First-principles data

crystal & space group & functional & result \\
\hline
K2SnAs2S6 & P-3 & r2SCAN and r2SCAN+rVV10 & high-frequency dielectric constant ε$_∞$ 5.63; ionic permittivity 4.68; refractive index 2.37; double refraction 0.627; below-gap reflectance 0.166; high-frequency polarizability α$_∞$ 40.2 Å³ per formula unit \\
monoclinic FeMo$_2$S$_4$ & C2/c, monoclinic & HSE06 & high-frequency dielectric constant ε$_∞$ 14.0; refractive index 3.74; double refraction 1.120; below-gap reflectance 0.335; high-frequency polarizability α$_∞$ 22.4 Å³ per formula unit \\
trigonal CsCu$_3$O$_2$ & P-3m1, trigonal & HSE06 & high-frequency dielectric constant ε$_∞$ 3.76; refractive index 1.94; double refraction 0.384; below-gap reflectance 0.102; high-frequency polarizability α$_∞$ 14.4 Å³ per formula unit \\
LaMn2SiN & Cmcm & HSE06 & high-frequency dielectric constant ε$_∞$ 18.2; refractive index 4.27; double refraction 0.546; below-gap reflectance 0.385; high-frequency polarizability α$_∞$ 16.3 Å³ per formula unit \\